First-principles data

r²SCAN gives Al₅Co₂Ti₄ in P2/m a principal component of the electric field gradient at the cobalt site of 7.16 ×10²¹ V/m², an electric field gradient asymmetry η at the cobalt nucleus of 0.24, a Co quadrupolar coupling magnitude of 72.7 MHz and a highest Co NQR frequency of 15.5 MHz.

r²SCAN predicts that CaCoGaZn₂ in P4/mmm has a principal component of the electric field gradient at the gallium site of -17.2 ×10²¹ V/m², an electric field gradient asymmetry η at the gallium nucleus of 0.00, a Ga quadrupolar coupling magnitude of 71.3 MHz and a highest Ga NQR frequency of 35.7 MHz.